{"compound": "Sr2Pt4Zn3Ga", "space_group": "P-4m2", "system": "neutral Pt-on-Zn antisite (5-fold site), 30-atom cell, from the pure elements", "method": "r2SCAN+SOC", "remark": "doubtful: it includes the strain energy of another functional's geometry", "defect formation enthalpy ΔHf [eV]": 0.63}
{"compound": "rhombohedral YSc6InN8", "space_group": "R3m", "system": "neutral In antisite on the Sc site (site 3 of 6), 48-atom simulation cell, with respect to the elemental phases", "method": "r2SCAN+D3(BJ)-ATM", "remark": "doubtful: it includes the strain energy of another functional's geometry", "defect formation enthalpy ΔHf [eV]": 4.71}
{"compound": "Mg2Zr4CN", "space_group": "P-3m1", "system": "neutral N-on-C antisite, 32-atom cell, from the pure elements", "method": "HSE06", "remark": "doubtful: it includes the strain energy of another functional's geometry", "defect formation enthalpy ΔHf [eV]": -1.77}
{"compound": "WMo3Cu2Al10", "space_group": "Cmmm", "system": "neutral Cu vacancy, 32-atom cell, from the pure elements", "method": "r2SCAN+SOC", "defect formation enthalpy ΔHf [eV]": 1.52}
{"compound": "tetragonal TiAlN2", "space_group": "I-42d", "system": "neutral Ti antisite on the Al site, 32-atom simulation cell, with respect to the elemental phases", "method": "PBEsol", "defect formation enthalpy ΔHf [eV]": -0.90}
{"compound": "monoclinic ordered NbWS2.5Se1.5", "space_group": "Cm", "system": "neutral Se vacancy (site 3 of 3), 24-atom simulation cell, with respect to the elemental phases", "method": "rev-vdW-DF2", "remark": "doubtful: it includes the strain energy of another functional's geometry", "defect formation enthalpy ΔHf [eV]": 3.26}
{"compound": "tetragonal TiNb2Al2", "space_group": "P4/mbm", "system": "neutral Ti vacancy, 30-atom simulation cell, with respect to the elemental phases", "method": "PET-OMAD-S (machine-learned potential)", "defect formation enthalpy ΔHf [eV]": 3.26}
{"compound": "YNi4Sb2", "space_group": "P42/mnm", "system": "neutral Y vacancy, 28-atom cell, from the pure elements", "method": "rev-vdW-DF2", "remark": "doubtful: it includes the strain energy of another functional's geometry", "defect formation enthalpy ΔHf [eV]": 2.35}
{"compound": "In2Ga4Te5Se", "system": "neutral Ga antisite on the In site (next to 1 Ga, 2 Se and 1 Te) in a sheet, 36-atom simulation cell, with respect to the elemental phases", "method": "r²SCAN", "defect formation enthalpy ΔHf [eV]": 0.00}
{"compound": "tetragonal CaNi4Sb2", "space_group": "P42/mnm", "system": "neutral H interstitial defect, 28-atom simulation cell, with respect to the elemental phases", "method": "PBEsol", "defect formation enthalpy ΔHf [eV]": -0.31}
{"compound": "tetragonal VNiGa", "space_group": "I4mm", "system": "neutral vanadium antisite on the Ni site, 27-atom simulation cell, with respect to the elemental phases", "method": "PBEsol", "defect formation enthalpy ΔHf [eV]": 1.08}
{"compound": "monoclinic Nb5WCN5", "space_group": "Cm", "system": "neutral N vacancy (site 3 of 5), 36-atom simulation cell, with respect to the elemental phases", "method": "PBEsol", "defect formation enthalpy ΔHf [eV]": 3.00}
{"compound": "Pt4AuCu", "space_group": "P4/mmm", "system": "neutral Au-on-Pt antisite (next to 4 Cu and 8 Pt), 24-atom cell, from the pure elements", "method": "MACE-MPA-0 (machine-learned potential)", "defect formation enthalpy ΔHf [eV]": 0.16}
{"compound": "orthorhombic MoVS3Se", "space_group": "Pmm2", "system": "neutral Mo antisite on the vanadium site (next to 2 S and 4 Se), 24-atom simulation cell, with respect to the elemental phases", "method": "rVV10", "defect formation enthalpy ΔHf [eV]": -0.03}
{"compound": "trigonal Na2SnF6", "space_group": "P-31m", "system": "neutral F vacancy, 27-atom simulation cell, with respect to the elemental phases", "method": "PBEsol", "defect formation enthalpy ΔHf [eV]": 4.72}
{"compound": "rhombohedral Ca2RhZn3", "space_group": "R-3m", "system": "neutral Rh antisite on the Ca site, 24-atom simulation cell, with respect to the elemental phases", "method": "r²SCAN", "defect formation enthalpy ΔHf [eV]": 0.26}